{"formula": "Ta2Si", "sg": "I4/mcm", "xc": "MACE-MPA-0 (machine-learned potential)", "remark": "without LO-TO splitting", "top optical phonon [cm⁻¹]": 377}
{"formula": "GaCu2", "sg": "I4/mmm", "xc": "PET-MAD-S 1.6 (machine-learned potential)", "volume [Å³ per atom]": 12.5}
{"formula": "PtSSe", "sg": "#8", "case": "Cm ordering", "xc": "LDA", "remark": "doubtful: it includes the strain energy of another functional's geometry", "energy of formation [eV per atom]": -0.47}
{"formula": "ordered CuIn0.5Al0.5O2", "sg": "#164", "xc": "PBEsol", "remark": "doubtful", "hole mass (harmonic mean over directions) [m_e]": 3.193}